Calculated properties

[HSE06 + SOC] B1 YN, conduction electrons: thermoelectric power at 600 K and a carrier density of 1e+18 cm⁻³ = -532 uV/K, thermoelectric power at 600 K and a carrier density of 1e+19 cm⁻³ = -336 uV/K, thermoelectric power at 600 K and a carrier density of 1e+20 cm⁻³ = -154 uV/K, thermoelectric power at 600 K and a carrier density of 1e+21 cm⁻³ = -44 uV/K
[r2SCAN + SOC] Sr2ScAlO5 in #46, holes: thermoelectric power at 600 K and a carrier density of 1e+18 cm⁻³ = 662 uV/K, thermoelectric power at 600 K and a carrier density of 1e+19 cm⁻³ = 465 uV/K, thermoelectric power at 600 K and a carrier density of 1e+20 cm⁻³ = 271 uV/K, thermoelectric power at 600 K and a carrier density of 1e+21 cm⁻³ = 112 uV/K
[HSE06 + SOC] Ba2HfSnO6 in #225, conduction electrons: thermoelectric power at 600 K and a carrier density of 1e+18 cm⁻³ = -473 uV/K, thermoelectric power at 600 K and a carrier density of 1e+19 cm⁻³ = -282 uV/K, thermoelectric power at 600 K and a carrier density of 1e+20 cm⁻³ = -145 uV/K, thermoelectric power at 600 K and a carrier density of 1e+21 cm⁻³ = -67 uV/K
[r2SCAN + SOC] As5Te7I in #8, holes (remark: The undoped crystal's own electrons and holes change the coefficient by 10 μV/K or more up to 10¹⁹ per cm³ at 600 K and up to 10²⁰ at 900 K, and the second set's often at heavier doping and lower temperature too. Those values, of which some even have their sign reversed, hang on the gap, and on giving electrons and holes the same relaxation time. r2SCAN usually makes a gap too narrow. HSE06 gives these bands a gap of 0.57 eV): thermoelectric power at 600 K and a carrier density of 1e+18 cm⁻³ = -157 uV/K, thermoelectric power at 600 K and a carrier density of 1e+19 cm⁻³ = 250 uV/K, thermoelectric power at 600 K and a carrier density of 1e+20 cm⁻³ = 237 uV/K, thermoelectric power at 600 K and a carrier density of 1e+21 cm⁻³ = 65 uV/K